At the r2SCAN on HSE06 geometries level, an interstitial tungsten atom (W_i) in alpha-aluminum(III) oxide [R-3c, No. 167] (charge +1, spin 1/2, about Ci symmetry, nucleus: Al with 6 O at 1.83 to 1.98 Å, 3.68 Å from the atom with the most spin, mean of 2 alike) (remark: the sign means little, as η is near 1) shows an e²qQ/h of ²⁷Al of -2.84 MHz.

According to HSE, an arsenic substitutional on nitrogen (As_N) in w-aluminium nitride (charge +2, spin 1, about Cs symmetry, nucleus: Al with 4 N at 1.85 to 2.15 Å, 1 As at 2.49 Å and 3 Al at 2.62 Å, 2.49 Å from the atom with the most spin) has an e²qQ/h of ²⁷Al of 16.1 MHz, an EFG asymmetry parameter η of 0.08, an atomic spin population (Voronoi partitioning) of 0.044 electrons, a s-orbital spin population in the atom's PAW sphere of -0.004 electrons, a p contribution to the site's PAW-sphere spin magnetisation of 0.004 electrons and a d-projected spin magnetization within the atom's PAW sphere of 0.013 electrons.

At the DD-PBE0 on HSE06 geometries level, the aluminum–hydrogen complex (Al_Hf–H_i) in m-hafnium(IV) oxide (charge +1, spin 1/2, about C1 symmetry, nucleus: Al with 6 O at 1.87 to 2.18 Å, part of the defect, 2.93 Å from the atom with the most spin) (remark: a lower, rearranged state exists) shows an e²qQ/h of ²⁷Al of 6.94 MHz and an atomic spin population (Voronoi partitioning) of -0.003 electrons.

According to PBEsol on HSE06 geometries, an aluminum substitutional on lanthanum (Al_La) in hexagonal lanthanum sesquioxide (charge +1, spin 1/2, about Cs symmetry, nucleus: Al with 4 O at 1.80 to 1.81 Å, part of the defect, 3.39 Å from the atom with the most spin) has an e²qQ/h of ²⁷Al of 7.92 MHz and an atomic spin population (Voronoi partitioning) of -0.002 electrons.